[rev-vdW-DF2] LiCdI3 (C2/m): hole eff. mass (directional harmonic avg.) = 0.722 m0
[TASK] Sr2GeS3 (C2/c, No. 15): hole eff. mass (directional harmonic avg.) = 1.347 m0
[r2SCAN meta-GGA] Cs2PbCl4 (C2/m, No. 12): hole eff. mass (directional harmonic avg.) = 2.248 m0, Hill-averaged shear modulus G_H = 9.33 GPa, modulus of elasticity (Hill average) = 23.90 GPa, ν_H = 0.281, longitudinal wave velocity of the polycrystalline aggregate = 2.725 km/s
[GGA-PBEsol] Ba6HfSn3O14 (Amm2, No. 38) (remark: doubtful): hole eff. mass (directional harmonic avg.) = 1.446 m0
[r2SCAN meta-GGA] YAlCO (R-3m), -0.8% uniaxial strain along [11-20]: hole eff. mass (directional harmonic avg.) = 0.430 m0, total energy per atom referenced to zero strain = 0.831 meV atom⁻¹, uniaxial stress (tension positive) = -2.234 GPa
[DFT-LDA] LiLuNiPb (F-43m, No. 216): hole eff. mass (directional harmonic avg.) = 0.229 m0
[GAM] KBa2O6Br (R-3, No. 148) (remark: doubtful): hole eff. mass (directional harmonic avg.) = 4.455 m0
[rVV10] C18H14O2S2 (P-1, No. 2), under 2 GPa pressure: hole eff. mass (directional harmonic avg.) = 1.323 m0
[GGA-PBEsol] Mg2YSbO6 (R3, No. 146) (remark: doubtful): hole eff. mass (directional harmonic avg.) = 3.287 m0
[rSCAN] Ca2ZnWO6 (I4/m) (remark: doubtful): hole eff. mass (directional harmonic avg.) = 0.733 m0
[r2SCAN meta-GGA] Pb3S2Te (P63mc, No. 186): hole eff. mass (directional harmonic avg.) = 0.480 m0
[TPSS] AgAlSe2O8 (C2/m, No. 12), under 2 GPa pressure (remark: doubtful): hole eff. mass (directional harmonic avg.) = 5.165 m0
[r2SCAN+D3(BJ)] C2N2S2Se (Pnma, No. 62), under 1.5 GPa pressure: hole eff. mass (directional harmonic avg.) = 1.846 m0
[r2SCAN meta-GGA] Y2STeH2 (P-3m1, No. 164): hole eff. mass (directional harmonic avg.) = 0.426 m0
[HSE06+D3] C22H12S4 (P-1, No. 2), under 1 GPa pressure (remark: doubtful: two programs disagree under rVV10): hole eff. mass (directional harmonic avg.) = 3.450 m0
[TASK] RaSb2O6 (P-31m, No. 162) (remark: doubtful): hole eff. mass (directional harmonic avg.) = 2.559 m0
[HSE06 hybrid DFT] KBaP (F-43m, No. 216), biaxially strained by +2.4% in the (110) plane, cell otherwise fixed (remark: doubtful): hole eff. mass (directional harmonic avg.) = 1.328 m0
[GGA-PBEsol] Ga2Al2B3P7 (R3m, No. 160): hole eff. mass (directional harmonic avg.) = 0.337 m0
[TASK] ZnPbHg6S8 (Pm, No. 6) (remark: doubtful): hole eff. mass (directional harmonic avg.) = 2.105 m0
[DFT-LDA] ScPb2TaO6 (P21/c, No. 14) (remark: doubtful): hole eff. mass (directional harmonic avg.) = 0.695 m0
[optB88-vdW] TiSi3O8 (P2/m, No. 10): hole eff. mass (directional harmonic avg.) = 1.631 m0
[GGA-PBEsol] LiCd2GaTe4 (I-42m, No. 121), at the lattice parameters of LiCd2InTe4 (remark: doubtful): hole eff. mass (directional harmonic avg.) = 0.252 m0
[rev-vdW-DF2] ZrMo2O8 (P-3m1, No. 164), uniaxial [11-20] strain of -1% (remark: doubtful): hole eff. mass (directional harmonic avg.) = 2.915 m0
[r2SCAN+D3(BJ)] C6H14N2 (P21/c, No. 14), ε_biax = +0.75% in the (001) plane: hole eff. mass (directional harmonic avg.) = 2.212 m0
[DFT-LDA] Al3SbO7 (R3m, No. 160): hole eff. mass (directional harmonic avg.) = 2.467 m0
[r2SCAN meta-GGA] KLaSn2O6 (I-42m), -2% biaxial strain in the (001) plane (remark: doubtful): hole eff. mass (directional harmonic avg.) = 1.511 m0
[r2SCAN+D3(BJ)] C6H3Cl3 (C2/c, No. 15), ε_biax = -2.4% in the (001) plane: hole eff. mass (directional harmonic avg.) = 1.855 m0, total energy per atom referenced to zero strain = 1.293 meV atom⁻¹, mean in-plane stress σ_∥ (positive = tensile) = -0.571 GPa
[PBEsol+SOC] Li2AlH5 (P4/mmm, No. 123): hole eff. mass (directional harmonic avg.) = 0.791 m0
[GGA-PBEsol] GaAlBP3 (Imm2, No. 44), at the lattice parameters of InAlBP3: hole eff. mass (directional harmonic avg.) = 0.260 m0
[DFT-LDA] YLuSc2O6 (P-3m1, No. 164) (remark: doubtful): hole eff. mass (directional harmonic avg.) = 0.904 m0
[r2SCAN meta-GGA] RbScTe2 (P63/mmc, No. 194): hole eff. mass (directional harmonic avg.) = 0.368 m0, Hill-averaged shear modulus G_H = 19.35 GPa, modulus of elasticity (Hill average) = 48.39 GPa, elastic stiffness constant C11 = 57.17 GPa, elastic stiffness constant C12 = 20.62 GPa
[optB88-vdW] Zr2TiS6 (P-31c): hole eff. mass (directional harmonic avg.) = 0.676 m0